crystal & case & theory & remark & result \\
\hline
CH$_2$CH on Ru(0001) with 9.8 preadsorbed CH per nm² & A = 1.02 nm² & RPBE//rev-vdW-DF2 & the same calculation in rev-vdW-DF2 missed its lab check on clean surfaces & formation energy (against CH4(g) and H2(g)) 2.52 eV; change in adsorption energy from the clean surface (positive if weaker) 0.43 eV \\
atomic H adsorbed on Mo(110) precovered with 10.7 Si per nm² & 1.12 nm² cell & r2SCAN+rVV10//rev-vdW-DF2 & the same calculation in rev-vdW-DF2 missed its lab check on clean surfaces & formation energy (against H2(g)) -0.62 eV; change in adsorption energy from the clean surface (positive if weaker) 0.20 eV \\
interstitial N$_2$ in low-density a-InGaZnO$_4$ (4.75 g/cm³) & at a site next to a void, relaxing in charge state 0 to molecular N$_2$ with one N not bonded to any metal and the other bonded to Zn at 2.37 Å, Fermi level at the CBM, relative to N$_2$ gas & HSE06 hybrid DFT & a learned potential made the glass; not checked against measurements; without dispersion; one site in one model & formation energy (charge 0) -0.06 eV \\